Task: estimate the r2SCAN+rVV10 result for VTaRh$_2$O$_8$ (space group No. 44).
Answer: net spin moment 0.00 μB per atom

Task: estimate the r2SCAN meta-GGA result for Ni$_3$Co$_2$Sb (space group No. 176).
Answer: shear modulus of elasticity 53 GPa and tensile modulus 138 GPa

Q: What does optB86b-vdW give for Dy15Mg2I15Cl32 (space group P1)?
A: The volume per atom is 33.5 A^3/atom.

Q: What does HSE06 hybrid DFT give for ScAl(BO3)2 (space group R-3)?
A: The calculated smallest valence-to-conduction band separation at the same k-point is 6.75 eV.

Q: What does r2SCAN meta-GGA give for Li2Ca9PbNi4Si8O32 (space group P1)?
A: The formation enthalpy is -2.78 eV per atom.

Q: What does r2SCAN+U give for CrAlSm$_2$O$_6$ (space group No. 14)?
A: The compression modulus is 201 GPa.

Task: estimate the r2SCAN meta-GGA result for AlCoMo$_4$Ti$_2$(12$\bar{3}$8) (space group No. 166).
Answer: work function 4.00 eV

Q: What does HSE06 hybrid DFT give for Mg10Ni5Sc4O21 (space group C2/m)?
A: The volume per atom is 10.0 A^3/atom.

Q: What does r2SCAN meta-GGA give for NbTa$_{12}$Lu$_3$O$_{36}$ (space group No. 6)?
A: The compression modulus is 141 GPa.

Q: What does r2SCAN meta-GGA give for PtAgF$_6$ (space group No. 2)?
A: The calculated smallest valence-to-conduction band separation at the same k-point is 0.32 eV.

Q: What does r2SCAN meta-GGA give for TiGa$_2$O$_5$ (space group No. 62)?
A: The volume per atom is 11.1 A^3/atom.

Task: estimate the r2SCAN+rVV10 result for Ac6AgS4 (space group I4/mmm).
Answer: ρ$_{calc}$ 7.87 g cm⁻³ and cohesive energy of the solid 5.18 eV per atom

Task: estimate the HSE06 hybrid DFT result for 6H-SiC (space group No. 186).
Answer: calculated band gap 2.91 eV
Measurements on it find a band gap of 2.9 eV (6H).

Q: What does r2SCAN+rVV10 give for inverse perovskite Ba$_3$SiO?
A: The calculated smallest valence-to-conduction band separation at the same k-point is 0.29 eV.

Q: What does HSE06 hybrid DFT give for CoCa$_3$O$_4$ (space group No. 217)?
A: The calculated band gap is 4.19 eV.

Q: What does HSEsol give for KLi2NbS4 (space group I-42m)?
A: The volume per atom is 23.0 A^3/atom.